Calculated properties

When Pd substituting for Ni in NiCu2O4 (Fddd) (1 in 4) is calculated with PBEsol+DMFT, the maximum long-time d-shell magnetic moment in the paramagnetic phase is 2.675 μ_B and the max. d-shell μ_inst is 2.754 μ_B.

We ran PBEsol+DMFT on ZrCoC(10-10) (#189) (thickness t = 10.3 Å) and found that its maximum long-time d-shell magnetic moment in the paramagnetic phase is 0.560 μ_B, its max. d-shell μ_inst is 1.548 μ_B and its quasiparticle mass enhancement factor m*/mb is 1.611.

We ran PBEsol+DMFT on KRhO2 (R-3m) and found that its maximum long-time d-shell magnetic moment in the paramagnetic phase is 0.000 μ_B and its max. d-shell μ_inst is 1.008 μ_B.

We ran PBEsol+DMFT on the point defect Y(Ca) in CaTi2O4 (#63) (substituted fraction x = 1/6) and found that its maximum long-time d-shell magnetic moment in the paramagnetic phase is 0.314 μ_B and its max. d-shell μ_inst is 1.380 μ_B.

When the point defect In(Co) in double perovskite La2CoPtO6 (substituted fraction x = 1/4) is calculated with PBEsol+DMFT, the maximum long-time d-shell magnetic moment in the paramagnetic phase is 2.792 μ_B and the max. d-shell μ_inst is 2.841 μ_B.

When BaCuMnSe3(110) (#63) (thickness t = 7.6 Å) is calculated with PBEsol+DMFT, the maximum long-time d-shell magnetic moment in the paramagnetic phase is 4.154 μ_B and the max. d-shell μ_inst is 4.240 μ_B.

When TiCoNiCu(110) (#99) (thickness t = 4.2 Å) is calculated with PBEsol+DMFT, the maximum long-time d-shell magnetic moment in the paramagnetic phase is 0.327 μ_B, the max. d-shell μ_inst is 1.624 μ_B and the quasiparticle mass enhancement factor m*/mb is 1.387.

We ran PBEsol+DMFT on Ni3PtPd3Al (#15) and found that its maximum long-time d-shell magnetic moment in the paramagnetic phase is 0.489 μ_B, its max. d-shell μ_inst is 1.042 μ_B and its quasiparticle mass enhancement factor m*/mb is 2.311.

We ran PBEsol+DMFT on Ta5Fe (#123) and found that its maximum long-time d-shell magnetic moment in the paramagnetic phase is 0.462 μ_B, its max. d-shell μ_inst is 1.830 μ_B and its quasiparticle mass enhancement factor m*/mb is 1.198.

We ran PBEsol+DMFT on Co2NiAl(100) (#119) (thickness t = 7.3 Å) and found that its maximum long-time d-shell magnetic moment in the paramagnetic phase is 1.410 μ_B, its max. d-shell μ_inst is 1.782 μ_B and its quasiparticle mass enhancement factor m*/mb is 2.837.

When the point defect Ga(Al) (8-fold site) in Sc3Co2Al4 (#174) (substituted fraction x = 1/12) is calculated with PBEsol+DMFT, the maximum long-time d-shell magnetic moment in the paramagnetic phase is 0.397 μ_B and the max. d-shell μ_inst is 1.434 μ_B.

We ran PBEsol+DMFT on the point defect Ta(Co) in Heusler TiCo2Al (12.5% Ta substitution) and found that its maximum long-time d-shell magnetic moment in the paramagnetic phase is 0.418 μ_B and its max. d-shell μ_inst is 1.591 μ_B.

We ran PBEsol+DMFT on Co2NiAl5 (#166) and found that its maximum long-time d-shell magnetic moment in the paramagnetic phase is 0.794 μ_B and its max. d-shell μ_inst is 1.574 μ_B.

When a (010) surface slab of PtNi2 (~11 Å thick, outermost Ni replaced by Co) is calculated with PBEsol+DMFT, the maximum long-time d-shell magnetic moment in the paramagnetic phase is 1.801 μ_B and the max. d-shell μ_inst is 1.970 μ_B.

We ran PBEsol+DMFT on Ga substituting for Al (13-fold site) in Mn3Al9Si (P63/mmc) (1 in 18) and found that its maximum long-time d-shell magnetic moment in the paramagnetic phase is 0.934 μ_B and its max. d-shell μ_inst is 2.097 μ_B.

When a (0001) surface slab of MnIr2Al4 (≈13-Å-thick layer, indices in the ordered crystal's lattice basis) is calculated with PBEsol+DMFT, the maximum long-time d-shell magnetic moment in the paramagnetic phase is 3.078 μ_B and the max. d-shell μ_inst is 3.303 μ_B.